DFT results

| compound | symmetry | case | functional | remark | surface energy [J/m²] |
|---|---|---|---|---|---|
| Sr2H3I | P-3m1 | (11-20) surface, 10.6 Å film | DFT (LDA) | doubtful: it includes the strain energy of another functional's geometry | 0.56 |